First-principles data

r2SCAN+rVV10 gives amorphous Ti92Pb8 oxide (remark: a learned potential made the glass) a harmonic lattice specific heat C_V at 100 K of 0.218 J/g·K, a harmonic lattice specific heat C_V at 150 K of 0.348 J/g·K, a harmonic lattice specific heat C_V at 200 K of 0.453 J/g·K, a harmonic lattice specific heat C_V at 250 K of 0.532 J/g·K, a harmonic lattice specific heat C_V at 300 K of 0.591 J/g·K and a harmonic lattice specific heat C_V at 400 K of 0.666 J/g·K.
r2SCAN+rVV10 gives amorphous Hf₀.₇₆Al₀.₂₄O₁.₈₈ (remark: a learned potential made the glass) a harmonic lattice specific heat C_V at 500 K of 0.366 J/g·K and a harmonic lattice specific heat C_V at 600 K of 0.380 J/g·K.
r²SCAN gives Fe₀.₅₅Al₀.₂B₀.₂₅ glass (remark: a learned potential made the glass) a harmonic lattice specific heat C_V at 100 K of 0.242 J/g·K, a harmonic lattice specific heat C_V at 150 K of 0.364 J/g·K, a harmonic lattice specific heat C_V at 200 K of 0.443 J/g·K, a harmonic lattice specific heat C_V at 250 K of 0.496 J/g·K, a harmonic lattice specific heat C_V at 300 K of 0.531 J/g·K and a harmonic lattice specific heat C_V at 400 K of 0.573 J/g·K.
r²SCAN gives Fe₀.₆₈Co₀.₁₉Y₀.₁₃ glass (remark: a learned potential made the glass) a harmonic lattice specific heat C_V at 500 K of 0.400 J/g·K and a harmonic lattice specific heat C_V at 600 K of 0.403 J/g·K.
r²SCAN gives Fe₀.₅₄Co₀.₂B₀.₀₉P₀.₁₇ glass (remark: a learned potential made the glass) a harmonic lattice specific heat C_V at 100 K of 0.246 J/g·K, a harmonic lattice specific heat C_V at 150 K of 0.343 J/g·K, a harmonic lattice specific heat C_V at 200 K of 0.400 J/g·K, a harmonic lattice specific heat C_V at 250 K of 0.434 J/g·K, a harmonic lattice specific heat C_V at 300 K of 0.456 J/g·K and a harmonic lattice specific heat C_V at 400 K of 0.480 J/g·K.
r2SCAN+rVV10 predicts that amorphous Ge₀.₂₇As₀.₂₇Se₀.₂S₀.₂₆ (remark: a learned potential made the glass) has a harmonic lattice specific heat C_V at 500 K of 0.379 J/g·K and a harmonic lattice specific heat C_V at 600 K of 0.382 J/g·K.
r2SCAN+rVV10 gives amorphous Si–N (57 at.% Si and 43 at.% N, density 2.510 g/cm³) (remark: a learned potential made the glass) a harmonic lattice specific heat C_V at 500 K of 0.929 J/g·K and a harmonic lattice specific heat C_V at 600 K of 0.982 J/g·K.
r2SCAN+rVV10 gives amorphous Ag–Se (10 at.% Ag and 90 at.% Se) (remark: a learned potential made the glass) a harmonic lattice specific heat C_V at 500 K of 0.300 J/g·K and a harmonic lattice specific heat C_V at 600 K of 0.302 J/g·K.
r2SCAN+rVV10 predicts that amorphous Zn₀.₇₅In₀.₁₇Sn₀.₀₈O₁.₁₇ (remark: a learned potential made the glass) has a harmonic lattice specific heat C_V at 100 K of 0.213 J/g·K, a harmonic lattice specific heat C_V at 150 K of 0.302 J/g·K, a harmonic lattice specific heat C_V at 200 K of 0.368 J/g·K, a harmonic lattice specific heat C_V at 250 K of 0.416 J/g·K, a harmonic lattice specific heat C_V at 300 K of 0.449 J/g·K and a harmonic lattice specific heat C_V at 400 K of 0.490 J/g·K.
r2SCAN+rVV10 predicts that amorphous Ge₀.₁₉Si₀.₁₁As₀.₂₉Se₀.₄₁ (remark: a learned potential made the glass) has a harmonic lattice specific heat C_V at 100 K of 0.221 J/g·K, a harmonic lattice specific heat C_V at 150 K of 0.272 J/g·K, a harmonic lattice specific heat C_V at 200 K of 0.300 J/g·K, a harmonic lattice specific heat C_V at 250 K of 0.316 J/g·K, a harmonic lattice specific heat C_V at 300 K of 0.326 J/g·K and a harmonic lattice specific heat C_V at 400 K of 0.336 J/g·K.
r2SCAN+rVV10 predicts that amorphous hafnium lanthanum silicon oxynitride (La/(Hf+La+Si) = 0.39, Si/(Hf+La+Si) = 0.11, N/(N+O) = 0.13) (remark: a learned potential made the glass) has a harmonic lattice specific heat C_V at 500 K of 0.348 J/g·K and a harmonic lattice specific heat C_V at 600 K of 0.359 J/g·K.
r2SCAN+rVV10 gives amorphous Si₀.₆La₀.₂₆Al₀.₁₄O₁.₈ (remark: a learned potential made the glass) a harmonic lattice specific heat C_V at 500 K of 0.673 J/g·K and a harmonic lattice specific heat C_V at 600 K of 0.710 J/g·K.